Simulation summary

formula  symmetry  case  theory  remark  result
TaP  P-6m2  -1.2% isotropic strain within the (0001) plane  LDA  -  lowest zone-center optical phonon frequency (negative if imaginary) 352.1 1/cm
ScGeGaTe4  -  sheet, on the lattice of ScGeSbTe4  PBEsol  doubtful  workfunction 5.33 eV
CaTeO4  Cmcm  -  r2SCAN  -  hole conductivity effective mass (directional harmonic mean) 3.079 m₀
tetragonal SiS2  I-42d  -  LDA  -  lowest zone-center optical phonon frequency (negative if imaginary) 119.4 1/cm; mean clamped-ion dielectric constant 5.766; zero-frequency electronic refractive index (directional average) 2.401; extraordinary minus ordinary refractive index 0.031
Nb2TaP3  I4/mmm  -  LAK  -  electronic DOS in a window of about ±0.2 eV centered on the Fermi energy 0.722 states/eV per atom
Fe7Co5Ni2  Cmmm  -  PET-OMat-S (machine-learned potential)  -  E_f -0.02 eV/atom
SnS2  -  isolated sheet, uniaxial strain of +4% parallel to the shortest primitive vector  PBE  -  ionization energy 6.87 eV
AlGa5P6  P3m1  under +4.5% shear between [0001] and [1-100]  GLLB-SC  -  CBM effective mass 0.41 m₀